Computed values

Bi2ScS4Br [C2/m] by HSE06 => calculated E_g (direct) 2.63 eV, calculated E_g (with SOC) 1.98 eV, calculated smallest direct gap including spin–orbit coupling (SOC) 2.02 eV
V(SO4)2Cl [C2/m] by HSE06 => calculated E_g (direct) 2.05 eV
Ca3PuN4 [C2/m] by r²SCAN => calculated E_g (direct) 0.94 eV, calculated E_g (with SOC) 0.00 eV
Fr2AgF4 [Cmce] by HSE06 => calculated E_g (direct) 3.00 eV, calculated E_g (with SOC) 2.50 eV
C4H8B8N2 [C2/c] by HSE06 => calculated E_g (direct) 5.80 eV, calculated E_g (with SOC) 5.65 eV
C9H12N4O2S [C2/m] by r2SCAN+rVV10 => calculated E_g (direct) 2.87 eV
Cu6Hg3As4S12 [R3] by HSE06 => calculated E_g (direct) 1.25 eV, calculated E_g (with SOC) 1.25 eV, calculated smallest direct gap including spin–orbit coupling (SOC) 1.25 eV
Tb3ReO7 [Amm2] by r²SCAN (remark: 4f levels left out) => calculated E_g (direct) 0.52 eV
LiCd2(SeO3)2(OH) [P21/c] by HSE06 => calculated E_g (direct) 5.15 eV, calculated E_g (with SOC) 5.12 eV
BaTm2O4 [Pnma] by HSE06 (remark: 4f levels left out) => calculated E_g (direct) 4.81 eV
RaSr2CoO5 [I4/mcm] by HSE06 => calculated E_g (direct) 1.55 eV, calculated E_g (with SOC) 1.52 eV
CAS2 [P-3c1] by HSE06 => calculated E_g (direct) 6.64 eV, calculated E_g (with SOC) 6.64 eV
BaAu2GeTe2Se2 [C2] by r2SCAN+rVV10 => calculated E_g (direct) 0.60 eV, calculated E_g (with SOC) 0.49 eV
RaZnP2O7 [P-1] by r²SCAN => calculated E_g (direct) 5.09 eV, calculated E_g (with SOC) 5.10 eV
lithium tetrachloroaurate [C2/c] by HSE06 => calculated E_g (direct) 2.70 eV, calculated E_g (with SOC) 2.62 eV, calculated smallest direct gap including spin–orbit coupling (SOC) 2.69 eV
NiTe2O5 [Pnma] by HSE06 => calculated E_g (direct) 3.86 eV, calculated E_g (with SOC) 3.80 eV